| Compound | Space group | Case | Functional | Result |
|---|---|---|---|---|
| ordered Cd₀.₄Zn₀.₆S₀.₄Te₀.₆ | R3m, #160 | +0.8% isotropic strain within the (0001) plane | DFT-PBEsol | lowest zone-centre optic mode frequency (negative when imaginary) 24.56 cm^-1 |
| CaCd₂ZnSe₄ | R3m, #160 | - | DFT-HSE06 | lowest zone-centre optic mode frequency (negative when imaginary) 21.59 cm^-1 |
| ordered InTa₀.₅Nb₀.₅O₄ | P2, #3 | - | HSE06+BSE | E_B of the lowest-lying direct exciton 0.641 eV; lowest dipole-allowed exciton energy 4.588 eV; refractive index at 589 nm including excitonic effects 2.271 |
| BaSrPdAl | R3m, #160 | - | optB86b-vdW | atomic volume 35.1 Å³/atom |